Calculated properties

## additional O atom in a-Ta50Si20N30, in one cell, at the highest saddle of the easiest endless path, with nearby atoms Ta 1.96, Ta 1.96, Ta 1.97 Å away, without zero-point energy
PBEsol on rescaled r²SCAN geometries results
remark: not checked against measurements; the glass itself settled at a site, which makes this unsure; a site's energy may be too low, if the glass itself settled; a most stable site has a host atom moved to another place, and a lower one may have been missed; for H in metallic glasses such barriers are mostly above the measured ones; a learned potential made the glass
Ea,diff: 2.84 eV

## an extra O atom in amorphous NbN, mean over cells, without zero-point energy
RPBE on rescaled r²SCAN geometries results
remark: not checked against measurements; a most stable site has a host atom moved to another place, and a lower one may have been missed; a cell of the glass isn't fully settled; the settled glass's own saddles weren't calculated, which makes the barrier unsure; for H in metallic glasses such barriers are mostly above the measured ones; a learned potential made the glass
Ea,diff: 2.53 eV